{"formula": "titanium disilicide", "sg": "#63", "case": "vacancies created by randomly removing Si atoms, c = 6.1/100 per lattice site, or 9% relative to Si sites only, static ions, directional average", "xc": "r2SCAN + Kubo-Greenwood on PBEsol geometries", "remark": "not checked against measurements", "residual resistivity ρ_0 [μΩ-cm]": 183, "ρ_res/c (c = defect concentration) [μΩ cm per % of sites]": 30}
{"formula": "surface reaction CH₂CHCH* → CHCHCH* + H* on the Si-terminated IrSi(011) surface (axes b < a < c)", "xc": "r2SCAN+rVV10//rev-vdW-DF2", "remark": "not checked against measurements", "reaction energy for separately adsorbed reactants and products [eV]": 0.02}
{"formula": "short-circuited Pt(001)/BaTiO₃(001)/Pt(001) capacitor with a tetragonal P4mm film", "case": "17 cation planes thick, ending in TiO2, fcc Pt strained to fit the film, abrupt single-domain model, planes counted from the interface that the polarization points away from", "xc": "r2SCAN+rVV10", "remark": "not checked against measurements", "layer-resolved density of states at E_F for cation layer 7 [per eV per cation]": 0.0024, "layer-resolved density of states at E_F for cation layer 8 [per eV per cation]": 9.3e-05, "layer-resolved density of states at E_F for cation layer 9 [per eV per cation]": 0.012, "layer-resolved density of states at E_F for cation layer 10 [per eV per cation]": 0.00038, "layer-resolved density of states at E_F for cation layer 11 [per eV per cation]": 0.049, "layer-resolved density of states at E_F for cation layer 12 [per eV per cation]": 0.0012}
{"formula": "OH-terminated monoclinic HfO₂(-111) (2.3 terminal and 2.3 bridging OH nm⁻²)", "case": "reaction O-H* + HfCl4 → O-HfCl3* + HCl, supercell area of 1.31 nm²", "xc": "optB88-vdW//r2SCAN+rVV10", "remark": "not checked against measurements", "reaction energy from the separated reactants to the adsorbed products [eV]": -2.18, "ΔE_rxn (separated reactants → separated products) [eV]": -1.50, "by-product desorption energy [eV]": 0.68}
{"formula": "ordered Hf₀.₅Zr₀.₅O₂", "sg": "#7", "case": "defect pair of a F-on-O substitution and a Si-on-Hf substitution, polar orthorhombic phase, alternating Hf/Zr (001) layers, charge state -1, O site coordinated by 2 Hf (2.13–2.25 Å) and 2 Zr (2.13–2.26 Å)", "xc": "r2SCAN", "Bader charge of one Hf atom 3.9 Å from the defect center [e]": 2.65, "Bader charge of one Zr atom 4.2 Å from the defect center [e]": 2.66, "Bader charge of one O atom 4.4 Å from the defect center [e]": -1.32, "Bader charge of one Zr atom 5.0 Å from the defect center [e]": 2.65, "Bader charge of one O atom 5.2 Å from the defect center [e]": -1.32}
{"formula": "hydrogenated amorphous SiC with 42 atomic percent hydrogen (simulated as Si₄₀C₄₄H₆₀)", "case": "reaction Si-Si + H2O → Si-OH + H-Si of one molecule with one Si-Si bond, for the bond with the lowest-lying transition state identified", "xc": "PBE0-D3(BJ) on r2SCAN+rVV10 geometries", "remark": "barely checked against measurements; the glass is a bond-switching model; probably about 0.2 eV too low, to judge by coupled cluster on molecules", "ΔE‡ relative to the molecule's lowest minimum beside the bond [eV]": 1.79}
{"formula": "the gas-phase dissociative electron attachment e⁻ + SiF3(OEt) → SiF2(OEt)⁻ + F", "xc": "ωB97M-V//ωB97X-D3(BJ)", "remark": "not checked against measurements", "thermochemical reaction threshold ΔE(0 K) [eV]": 4.88}
{"formula": "CH₂CHCHCCH₂ adsorbate on PtSi(011) with Si termination, indexed with axes b < a < c", "xc": "rev-vdW-DF2", "remark": "this method missed its lab check on binding energies", "Gibbs free energy change on adsorption (harmonic) at 200 °C and 10 Pa [eV]": -1.45, "Gibbs free energy change on adsorption (harmonic) at 300 °C and 10 Pa [eV]": -1.16, "Gibbs free energy change on adsorption (harmonic) at 400 °C and 10 Pa [eV]": -0.87}
{"formula": "protonolysis reaction SiHCl₃(g) + HCl(g) → SiCl₄(g) + H₂(g)", "xc": "ωB97M-V//ωB97X-D3(BJ)", "298 K reaction enthalpy [kJ mol⁻¹]": -75.8, "reaction Gibbs free energy (T = 100 °C, p = 1 bar) [kJ mol⁻¹]": -61.3, "reaction Gibbs free energy (T = 200 °C, p = 1 bar) [kJ mol⁻¹]": -57.7, "reaction Gibbs free energy (T = 300 °C, p = 1 bar) [kJ mol⁻¹]": -54.4, "reaction Gibbs free energy (T = 400 °C, p = 1 bar) [kJ mol⁻¹]": -51.2}
{"formula": "migration of the O atom deeper into Rh at its (111) surface", "case": "1.8 × 10¹⁴ O atoms/cm², from the preferred adsorption site to the preferred site up to 2.15 Å below the surface", "xc": "r2SCAN+rVV10 + harmonic transition-state theory on rescaled rev-vdW-DF2 geometries and vibrations", "remark": "the slab may have a lower magnetic state", "rate constant at 200 °C expressed as log₁₀(k/s⁻¹)": -23.3, "rate constant at 300 °C expressed as log₁₀(k/s⁻¹)": -17.0, "rate constant at 400 °C expressed as log₁₀(k/s⁻¹)": -12.6}
{"formula": "(001)-oriented polar orthorhombic ZrO₂ (space group Pca2_1) between short-circuited (110)-oriented niobium electrodes", "case": "8 cation layers thick, bcc Nb strained to match the film, single domain with abrupt interfaces, polarization relative to cubic fluorite", "xc": "LDA on r2SCAN+rVV10 geometries", "remark": "the same calculation in r2SCAN+rVV10 missed its lab check; includes any change in the interface's bonding", "change in electron Schottky barrier height on polarization reversal (P away from minus toward the electrode) [eV]": 0.24}
{"formula": "[Hf(NH₂O)(OH)(H₂O)₅]²⁺ in aqueous solution", "case": "distorted dodecahedral, singlet, ligand bound by 1 O on N and 1 amine N; ligand, in any protonation state: hydroxylamine", "xc": "B3LYP-D4/C-PCM with no outer waters", "harmonic frequency of the highest-energy normal mode [cm⁻¹]": 3828}